First-principles data

We ran PBE on RbCr2O4 (space group C2/m) and found that its formation energy per atom is -1.9 eV atom⁻¹. We ran r²SCAN on BaCdV₂O₆ (space group #225) and found that its mean atomic volume is 12 Å³/atom. When EuCo5P3 (space group Cmcm) is calculated with PBE, the B0 is 174 GPa. When sodium orthovanadate (space group #31) (gap: G0W0) is calculated with the Bethe-Salpeter equation (on r²SCAN's bands), the Eb^BSE (lowest singlet exciton) is 3.403 eV, the energy of the first bright exciton relative to the lowest singlet exciton is 360 meV, the total oscillator strength f_tot of the first bright exciton is 0.23 per nm³, the first bright exciton's oscillator strength in its most strongly absorbed polarisation is 0.7 per nm³ and the ΔEST is 340.5 meV. When GaAl₃Te₆ (space group #1) is calculated with HSE06, the theoretical E_gap is 1.7 eV. We ran r²SCAN+U+rVV10 on NiVOF5 (space group P-1) and found that its mean atomic volume is 11 Å³/atom. When Na₂CaCuH₅ (space group #140) is calculated with r²SCAN, the net magnetic moment μ is 0.0 Bohr magnetons per atom. We ran r²SCAN+U on CaCeMoO₆ (space group #2) and found that its calculated density is 5.30 g cm⁻³ and its energy relative to competing phases is 96 meV/atom. We ran r²SCAN on Zr₂RhIn₈ (space group #123) and found that its formation energy per atom is -0.4 eV atom⁻¹. When MgSi(PO4)2 (space group C2) (no spin) is calculated with r²SCAN, the theoretical E_gap is 6.2 eV. We ran HSE06 on GeF2 (space group P3121) and found that its theoretical smallest valence-to-conduction band separation at the same k-point is 4.62 eV. We ran r²SCAN+U on Co₈O(PO₄)₄Cl₃ (space group #1) (remark: the magnetic order is undecided) and found that its maximum on-site magnetic moment is 2.87 μ_B, its μ_0M_s is 0.14 T and its energy change from FM to the most stable non-FM ordering is -25 meV per magnetic atom. We ran r²SCAN on Sr5CaSn3 (space group P3m1) and found that its net magnetic moment μ is 0.0 Bohr magnetons per atom. When MnMo2O7 (space group Pnnm) is calculated with r²SCAN+U, the net magnetic moment μ is 0.0 Bohr magnetons per atom. We ran r²SCAN on Cs3V2Br7 (space group Cmmm) and found that its theoretical smallest valence-to-conduction band separation at the same k-point is 2.47 eV. When niobium oxyphosphate (space group #5) is calculated with r²SCAN+rVV10, the calculated density is 4.09 g cm⁻³, the energy relative to competing phases is 17 meV/atom and the cohesive energy is 6.22 eV atom⁻¹. When Pa₄Sb₃ (space group #220) is calculated with r²SCAN, the theoretical E_gap is 0.0 eV. We ran HSEsol on CsLuI₄ (space group #88) and found that its mean atomic volume is 51 Å³/atom. We ran r²SCAN+U on iron oxyfluoride (space group #61) and found that its mean atomic volume is 11 Å³/atom. When VB (Cmcm) is measured, the formation enthalpy is -138.49 kJ/mol (298 K). When vanadium monoboride (space group #62) is calculated with PBE, the formation energy per atom is -0.8 eV atom⁻¹. When Rb₂Mg₃SiAs₄ (space group #21) is calculated with HSE06, the theoretical smallest valence-to-conduction band separation at the same k-point is 1.92 eV. We ran the RPA on formation and cohesion (on PBE's orbitals) on half-Heusler NbRuSb (space group #216) and found that its formation energy in the random phase approximation is -0.49 eV atom⁻¹ and its RPA cohesive energy is 5.83 eV atom⁻¹. When MgFeMo₂O₈ (space group #12) is calculated with r²SCAN+U, the mean atomic volume is 13 Å³/atom. We ran derived from r²SCAN and from the RPA on formation and cohesion (on PBE's orbitals) on TiCoRuGa (space group #216) and found that its random-phase approximation (RPA) correction to the energy of formation is -0.02 eV atom⁻¹.